Computed values

Q: What does r2SCAN+rVV10 give for Ni-substituted Cu(111) with 25% Ni in the first atomic layer (remark: the added element's arrangement is assumed)?
A: The first moment of the d-projected DOS of top-layer Cu, relative to the Fermi level is -2.49 eV and the first moment of the d-projected DOS of top-layer Ni, relative to the Fermi level is -1.05 eV.